Calculated properties

Crystal, Symmetry, System, Method, Result
Al3N2P, P3m1, +3% shear strain between [0001] and [11-20], HSE06, density of states within about 0.4 eV of the Fermi level 0.021 states/eV per atom; energy relative to the unstrained cell 2.499 meV/atom; shear stress 2.013 GPa
V-Ru-Cu compound V2Ru3Cu, P4/mmm, -, r²SCAN, phonon-limited resistivity at 300 K 15.3 μΩ cm
ZnRh3, I4/mmm, -, LDA, density of states within about 0.2 eV of the Fermi level 0.695 states/eV per atom; mean Fermi velocity 3.534 10⁵ m/s
Hf-Zr-Ru-Zn compound HfZrRuZn, I4/mmm, on the lattice of HfNbRuZn, PBEsol, density of states within about 0.2 eV of the Fermi level 0.383 states/eV per atom
SrCaAg4S4 (strontium calcium silver sulfide), C2/m, -, HSE06, mean distance from the Sr site to its 6 nearest neighbours 2.962 Å
YZr2N3 (yttrium zirconium nitride), I4/mmm, -, HSE12, density of states within about 0.2 eV of the Fermi level 0.188 states/eV per atom
Al3Ga2P3Sb2, R3m, -, HSE06, computed smallest direct gap 0.504 eV
MgCO3, P321, -2% uniaxial strain along [0001], HSE06, computed band gap 7.00 eV